Calculated properties

rev-vdW-DF2//r²SCAN+rVV10 predicts that the reaction Hf* + 2 BF3(g) → [2 B in Hf's place, with 2 F adsorbed]* + HfF4(g) at a top Hf atom (originally bonded to 6 O) on bare m-HfO2(-111) surface (A = 1.31 nm² per surface cell) (remark: not checked against measurements) has an energy of reaction for the conversion of -1.91 eV. r²SCAN+rVV10 gives RuCp2 adsorbed on bare monoclinic ZrO2(-111) (molecular adsorption, coverage 0.75 nm⁻²) a net Bader charge of the adsorbate of 0.04 e and an adsorption-induced vacuum level shift of -0.60 eV. RPBE//rev-vdW-DF2 gives the reaction Si2H6* → 2 SiH3* on Si-terminated C54-TiSi2(111) precovered with 10.3 Cl per nm² (lateral cell area: 1.36 nm²) (remark: not checked against measurements; the surface itself rearranges; the layer rearranges into a lower form than its reference; an adsorbed state may be short-lived; it may split as it lands; the layer has a lower arrangement that the search missed; may include a further rebuilding of the surface) a reaction energy with each species adsorbed separately of 1.86 eV. unimolecular rate theory on CCSD(T)//PBE0-D3(BJ) predicts that gaseous RuCl3 (10 Pa in N2 diluent (100 Pa)) (remark: the same calculation in ωB97M-V missed its lab check on main-group rates; the program warned about an electronic state; spin-orbit coupling is treated only roughly) has a log10 of an upper bound on the total one-step unimolecular decomposition rate in s⁻¹ at 100 °C of -15.9, a log10 of an upper bound on the total one-step unimolecular decomposition rate in s⁻¹ at 200 °C of -10.2, a log10 of an upper bound on the total one-step unimolecular decomposition rate in s⁻¹ at 300 °C of -6.5, a log10 of an upper bound on the total one-step unimolecular decomposition rate in s⁻¹ at 400 °C of -4.0 and a temperature giving an upper bound of 0.01 s⁻¹ on the total first-order rate constant for one-step unimolecular decomposition of 510 °C. binary-encounter-Bethe (BEB) theory on Hartree-Fock orbitals with an ωB97M-V threshold predicts that gaseous [CuCl]2 (name: copper monochloride dimer) (remark: not checked against measurements; Hartree-Fock's electronic state may differ from DFT's) has a peak electron-impact TICS of 11.3 Å² and an electron energy at the ionization cross section maximum of 104 eV. RPBE ΔSCF on r²SCAN+rVV10 geometries predicts that a surface Mo atom (bonded to H, O and 10 Mo; 1.2 Å below the adsorbate-free surface's top heavy atom; one of 2 alike) beside reacted AsH3 (split into AsH (on Mo) and 2 × H (on Mo)) on Mo(110) slab with a p(2×1) array of O adatoms in threefold-coordinated hollows (½ monolayer) (adsorbed at a surface density of 0.89 × 10¹⁴ per cm²) (remark: its lab check passed, but had no case like this; other products may be lower) has a Mo 3d5/2 binding energy (referenced to the Fermi level, calibrated to one measured line) of 228.01 eV and a Mo 3d5/2 binding energy shift relative to the substrate peak of 0.11 eV. r²SCAN+rVV10 predicts that tetragonal (P42/nmc) Hf0.5Zr0.5O2 with Ca on 3.12% of the cation sites and compensating vacancies on 1.56% of the O sites (clamped to the polar phase's (111) plane at -3% biaxial strain, in its own lowest orientation, one quasi-random Zr16Hf15CaO63 cell) (remark: the tetragonal cell is distorted, and is tetragonal only on average) has an effective coordination number around Ca of 6.4, a mean bond length of calcium atoms of 2.316 Å, an effective coordination number around Hf of 6.4, a mean bond length of hafnium atoms of 2.115 Å, an effective coordination number around Zr of 6.3 and a mean bond length of zirconium atoms of 2.130 Å. r²SCAN gives an In atom (bonded to 6 O; 2.81 Å from the defect) at interstitial H (charge -1; as a hydroxyl; nearest metals In at 2.7 Å, In at 2.8 Å, In at 2.8 Å, In at 2.8 Å and In at 2.9 Å) in amorphous indium zinc oxide with an atomic In:Zn ratio of 5:1 (remark: not checked against measurements; a learned potential made the glass; metals trap two of the electrons, and in HSE06 such forms are almost never as stable as charge +1; includes a lasting rearrangement of the glass; without the cell's charged background, about 0.2 eV higher per unit of positive charge; with the core hole its sign may differ) an initial-state In 1s binding energy relative to the average for indium in the defect-free film of -0.14 eV and an initial-state ΔBE(In 1s) vs. the same atom without the defect of 0.11 eV. LAK on r²SCAN geometries gives an O atom (bonded to 1 In and 3 Zn at 1.93 to 2.11 Å) in amorphous indium zinc oxide with an atomic In:Zn ratio of 1:3 (no defects, quench #2) (remark: such values missed their lab check; a learned potential made the glass; the sign means little, as η is near 1) a ¹⁷O quadrupolar coupling constant C_Q of -2.26 MHz. transition-state theory on r²SCAN+rVV10 predicts that the etch step *NbOF + *F → NbOF2(g) (the Nb is an adatom, and takes F from the terrace) on Nb(110) with 3.3 F per nm² on its terrace (1.23 nm² cell) (remark: not checked against measurements; a higher saddle may lie on the way; its electronic state is in doubt; the products lie above the transition state) has a log10 of the rate coefficient for barrier crossing in s⁻¹ at 25 °C of 2.5, a log10 of the rate coefficient for barrier crossing in s⁻¹ at 250 °C of 7.1 and a log10 of the rate coefficient for barrier crossing in s⁻¹ at 600 °C of 9.6. optB88-vdW//r²SCAN+rVV10 predicts that the reaction O-H* + Hf(NMe2)4 → O-Hf(NMe2)3* + HNMe2 (Hf(NMe2)4 = tetrakis(dimethylamido)hafnium) at a full inhibitor layer of butyl(dimethylamino)dimethylsilane (bound by SiMe2(nBu)(NMe2) + H* → SiC6H15* + C2H7N; 2.1 per nm²) on a-SiO2 with an OH site density of 4.1 sites/nm² (slab cell with a surface area of 1.45 nm²) (remark: not checked against measurements; one patch of a glass that a learned potential made; the slab has a lower form) has a reaction energy with the products still adsorbed, referenced to the separated reactants of -1.21 eV and an energy of the separated products relative to the separated reactants of -0.71 eV. r²SCAN gives a Ga atom (bonded to 5 O at 1.83 to 2.04 Å) in amorphous In-Ga oxide (In:Ga = 1:5) (defect-free, quenched sample 2) (remark: such values missed their lab check; a learned potential made the glass) a C_Q (e²qQ/h) of ⁷¹Ga of -17.6 MHz and an asymmetry parameter of the nuclear quadrupole interaction of 0.43. r²SCAN+rVV10 predicts that the reaction Si-CH3 + HF → Si-F + CH4 of one molecule with one Si-CH3 bond in porous low-k organosilicate glass (SiCOH) with two methyl groups per three Si atoms (simulated as Si27C18O45H54) (at one 1.84 Å bond picked for a low transition state, with the attacked Si bonded to O at 1.62, O at 1.62, O at 1.63 and C at 1.84 Å, and the leaving C to H at 1.09, H at 1.09, H at 1.10 and Si at 1.84 Å at angles of 110°, 111° and 111° to the bond, in the product) (remark: the glass is a bond-switching model) has a r(Si_attacked–F_molecule) of 1.59 Å. HSE06 (partly with r²SCAN force constants) + T-matrix and Boltzmann transport predicts that iodine on a lattice site in cubic diamond (carbon) (charge state +1, free-carrier scattering neglected, defect concentration 1 × 10²⁰ cm⁻³) (remark: the same calculation in r2SCAN missed its lab check on dopants that give free carriers; from a small supercell, whose images affect the defect strongly; the force constants are rough) has a lattice thermal conductivity (LTC) at T = 200 K of 523 W/m·K, a lattice thermal conductivity (LTC) at T = 400 K of 356 W/m·K and a lattice thermal conductivity (LTC) at T = 600 K of 340 W/m·K. transition-state theory on PBE0-D3(BJ) gives the gas-phase reaction Li(OtBu) → Li(OH) + Me2C=CH2 (remark: not checked against measurements) a log10(k∞/s⁻¹) at 200 °C of -12.5, a log10(k∞/s⁻¹) at 300 °C of -7.8 and a log10(k∞/s⁻¹) at 400 °C of -4.6. HSE06 (partly with r²SCAN force constants) + T-matrix and Boltzmann transport predicts that interstitial fluorine in zinc-blende boron nitride (charge state -1, free-carrier scattering neglected, defect concentration 1 × 10²⁰ cm⁻³) (remark: the same calculation in r2SCAN missed its lab check on dopants that give free carriers; the defect's scattering is probably a little low) has an average phonon-defect scattering rate at 3 THz of 0.51 ns⁻¹, an average phonon-defect scattering rate at 4 THz of 1.7 ns⁻¹, an average phonon-defect scattering rate at 6 THz of 11 ns⁻¹, an average phonon-defect scattering rate at 8 THz of 320 ns⁻¹, an average phonon-defect scattering rate at 12 THz of 130 ns⁻¹ and an average phonon-defect scattering rate at 16 THz of 170 ns⁻¹. detailed balance with unit sticking on r²SCAN+rVV10//rev-vdW-DF2 gives CO2(ads) on Ir(111) (remark: the same calculation in rev-vdW-DF2 missed its lab check on binding energies) a log10 k_des(200 °C) in s⁻¹ of 11.4, a log10 k_des(300 °C) in s⁻¹ of 11.7 and a log10 k_des(400 °C) in s⁻¹ of 11.9. LAK on r²SCAN geometries predicts that an O atom (neighbours In at 2.11 Å (which has 5 O), In at 2.16 Å (5 O), In at 2.25 Å (5 O), In at 2.37 Å (5 O); 2.83 Å from the defect) at an O vacancy holding one H (charge +1; as H on metal; the missing O was bonded to 4 In; nearest metals In at 2.1 Å, In at 2.2 Å, In at 2.3 Å, In at 3.0 Å and Ga at 3.3 Å) in amorphous In-Ga oxide (In:Ga = 3:1) (remark: such values missed their lab check; a learned potential made the glass; the sign means little, as η is near 1) has a ¹⁷O quadrupolar coupling constant C_Q of 2.03 MHz and an asymmetry parameter of the nuclear quadrupole interaction of 0.95. LDA predicts that wurtzite AlN with 25% B on the cation sublattice, the B atoms filling neighboring basal planes in turn (relaxed lattice, Al36B12N48 simulation cell) has a static relative permittivity ε_r normal to c at constant strain of 8.43 and a static dielectric constant parallel to c at constant strain, ε_∥^S of 9.32. transition-state theory on rev-vdW-DF2//r²SCAN+rVV10 gives bis(cyclopentadienyl)ruthenium adsorbed on a full inhibitor layer of acetylacetone (enol) (bound by Hacac + NH2* → C5H7O2* + NH3; 3.4 per nm²) on a-Si3N4 with 4.3 NH2/nm² and 4.3 NH/nm² (slab cell with a surface area of 1.16 nm²) (remark: not checked against measurements; one patch of a glass that a learned potential made; the slab has a lower form; with estimated vibrations) an Arrhenius activation energy of molecular desorption at 250 °C of 0.44 eV, a log10 of the rate coefficient for molecular desorption in s⁻¹ at 150 °C of 11.1, a log10 of the rate coefficient for molecular desorption in s⁻¹ at 250 °C of 12.1 and a log10 of the rate coefficient for molecular desorption in s⁻¹ at 350 °C of 12.7. r²SCAN gives a (100)-oriented surface of tetragonal MoSi2 (molybdenum disilicide) in I4/mmm, No. 139 (C11b structure, 16.0 Å thick slab, stepped cleavage in a 3.20 × 15.63 Å surface cell, Si atom 1.44 Å below the topmost atom) a Bader charge of -0.01 e and a shortest Si-Si interatomic distance of 2.496 Å. PBE0-D3(BJ)//ωB97X-D3(BJ) gives electron-impact ion-pair formation from gas-phase In(O2CH)2 yielding In(O2CH)⁺ and O2CH⁻ (remark: not checked against measurements) a 0 K thermochemical threshold energy of 7.74 eV. PBEsol gives the densely packed B-step with triangular microfacets on the N termination of the (111) surface of cubic TiN (titanium nitride) in Fm-3m, No. 225 (unreconstructed single-layer step, vicinal (332) surface, terrace width 13.8 Å, most stable edge termination in PBEsol at mid-range chemical potentials, lowest-coordinated atom 3-fold N, deficit of 0.67 N atoms per period relative to bulk plus terraces, for the 4-fold coordinated N atom (cutoff 2.53 Å)) a displacement Δz from the ideal bulk site along the outward normal of the vicinal surface of -0.17 Å and a mean bond strain with respect to the bulk crystal of -4.3 %. harmonic transition-state theory on rev-vdW-DF2 gives Co(CH2CHCH2)(CO)* dissociation into Co(CO)* and CH2CHCH2* on Co(0001) (remark: this method missed its lab check on barriers; DFT didn't follow the whole path) a decadic logarithm of the forward rate coefficient in s⁻¹ at 200 °C of 7.2, a decadic logarithm of the forward rate coefficient in s⁻¹ at 300 °C of 8.1, a decadic logarithm of the forward rate coefficient in s⁻¹ at 400 °C of 8.8 and a log10 of the reverse rate constant in s⁻¹ at 300 °C, per site at unit coverages of 8.4. rev-vdW-DF2 predicts that an ordered monolayer of the thiol C8H18S (R-SH → RS* + H*, R = octyl, H* on a surface anion) on bare anatase TiO2(101) (5.17 molecules per nm², 2 per cell) (remark: protons moved, so the layer isn't quite the equation's product) has a no. of gauche bonds in tails of 0 per cell, an average number of bonds formed with the substrate of 1 per molecule and an average S–Ti bond length (molecule–surface) of 2.60 Å. PBEsol on r²SCAN+rVV10 geometries predicts that a shorted FeCAP made of (111)-oriented Pca21 HfO2 and (0001)-oriented, nitrogen-terminated WN electrodes (6-cation-layer monodomain film, abrupt interfaces, NiAs-type WN electrodes strained to match, cubic fluorite as the polarization reference) (remark: the same calculation in r2SCAN+rVV10 missed its lab check; the electrode is strained by up to 5.0%; an electrode reconstructed; includes any change in the interface's bonding) has a Φ_n(P away from electrode) − Φ_n(P toward electrode) of -0.81 eV. HSE06-D3(BJ)//r²SCAN+rVV10 gives the reaction Al (second layer) + Si (top layer) → Al (top layer) + Si (second layer) (direct exchange between the top two layers; the two bonded atoms swap places directly, with no adatom or vacancy to help) on 2×1-reconstructed clean Si(001) surface at +1.5% biaxial in-plane strain (lateral cell area of 2.44 nm²) (remark: not checked against measurements; a bare dimer is flat rather than buckled in some state; its electronic state is in doubt; on this stretched face a flat dimer may be lower) an E_a of 1.84 eV and a reverse barrier of 2.25 eV. PBEsol ΔSCF on r²SCAN+rVV10 geometries gives an O atom (in Cl3OW; bonded to W, and to Al of the surface) of reacted WOCl4 (split into Cl3OW (on Al and Ru) and Cl (on Al and Ru)) on bare RuAl(110) (coverage 1.00 per nm²) (remark: not checked against measurements; other products may be lower) an O 1s binding energy shift relative to O bonded to W in gas-phase WOCl4 (work function of the adsorbate-free surface added) of -3.61 eV. transition-state theory on RPBE predicts that a single Cu adatom on Ru_1ML/Cu(111) (pseudomorphic) (remark: not checked against measurements; the adatom is metastable, as it's lower once it enters or rearranges the surface; the adatom is partly embedded, or the surface buckles under it; the program warned about an electronic state; the added element's arrangement is assumed; the prefactor is assumed, and may be tenfold off; only a scale, as the barrier is under 3 kT) has a single-path hopping rate in the most favourable direction at 250 °C of 5.7e+11 s⁻¹ and a single-path hopping rate in the most favourable direction at 400 °C of 1.4e+12 s⁻¹. r²SCAN + a Boltzmann size-effect model gives cubic intermetallic LiPtGa2 in Fm-3m, No. 225 (orientation-averaged, single crystal, diffuse surface scattering (p = 0)) (remark: not checked against measurements; its bulk resistivity comes from a calculation that missed its lab check) a ρ(295 K) of a square wire, w = h = 5 nm of 32.0 μΩ-cm, a ρ(295 K) of a square wire, w = h = 10 nm of 21.2 μΩ-cm, a ρ(295 K) of a square wire, w = h = 20 nm of 15.7 μΩ-cm and a ρ(295 K) of a square wire, w = h = 50 nm of 12.5 μΩ-cm. r²SCAN gives Sn_Zn-H complex near the a-Al2O3/a-InGaZn4O7 interface (6.8 Å deep in a-InGaZn4O7, measured from interface 1) (remark: one site in one model; not checked against measurements) an energy gain on capture of a free H atom (positive if bound) without change of the charge state +2 of 1.53 eV, a H binding energy with E_F at the valence band edge of a-InGaZn4O7 (free-atom reference, positive = bound) of 3.83 eV, a H binding energy with E_F at midgap of a-InGaZn4O7 (free-atom reference, positive = bound) of 3.17 eV and an energy required to remove the H atom to a free atom, with the Fermi level at the CBM of amorphous InGaZn4O7 of 2.51 eV. r²SCAN+rVV10 predicts that GaN with 33.3% cation-site Sc doping in the layered-hexagonal (h-BN-type) phase, layers held planar (in-plane lattice fixed to that of wurtzite (0001) at +1% biaxial strain, one Ga32Sc16N48 special quasirandom structure) has a cell volume divided by the number of cation sites of 22.86 Å3, an axial ratio of 1.427 and a σ_in-plane, mean (+ tensile, − compressive) of -15.0 GPa.